Compound, Symmetry, Method, Remark, Alloy formation enthalpy from the Amm2 parent compounds Ti2WCo3Ge3 and Ti2WCo3Al3 [meV per atom]
AlCo3WTi2Ge2, Pm, HSE06 hybrid DFT, doubtful: it includes the strain energy of another functional's geometry, -15.55